First-principles data

1. Te2Se, neutral point defect Se(Te) (3-fold site) in a sheet, cell size N_atoms = 48: r2SCAN (remark: doubtful) EA 5.04 eV
2. Na3Bi (No. 165), (0001) face, film thickness 14.4 Å: r2SCAN+D4 EA 2.41 eV
3. Sr2ZrSnO6 (No. 14), (010) face, film thickness 5.8 Å: HISS EA 1.59 eV
4. AgCuGeSe3 (No. 9), (010) face, film thickness 12.1 Å: HISS EA 4.63 eV
5. Cs2SnCl6 (No. 164), (10-10) face, film thickness 18.7 Å: r2SCAN EA 3.33 eV
6. RbAuC2 (P4/mmm), (110) surface, 15.8 Å film: mBEEF EA 2.71 eV
7. AgInSeTe (No. 9), (010) face, film thickness 13.3 Å: sX-LDA EA 4.63 eV
8. SrS2O6 (No. 146), 2D sheet, 2 layers thick: PBEsol+D3(BJ) EA 2.24 eV
9. alpha-Ga2O3 (No. 167), (0001) face, film thickness 4.5 Å: HSE06@PBE EA 3.32 eV; vs experiment: Ga2O3 (C2/m): electron affinity 4 eV (approximate)
10. Na4UO5 (No. 87), (001) face, film thickness 6.9 Å: HSE06 EA 1.10 eV
11. In2Sb2Se3Te3 (No. 12), 2D sheet, 2 layers thick: MVS EA 4.53 eV
12. CdGeN2 (No. 122), (110) face, film thickness 5.2 Å: r2SCAN+D3(BJ) EA 4.34 eV
13. ZnInNO (No. 26), (010) face, film thickness 5.8 Å: TM (remark: doubtful: the cells may differ in a second way, such as a distortion that only some of them made, so their differences needn't come from the stated change) EA 4.50 eV
14. CuSnSbSe3 (P21/m), (010) surface, 4.0 Å film: r2SCAN EA 4.17 eV
15. Li2TeI6 (No. 148), 2D sheet, 2 layers thick: HSE06+D3 EA 4.06 eV
16. Ga6P5As (No. 157), (10-10) face, film thickness 11.6 Å: r2SCAN EA 3.83 eV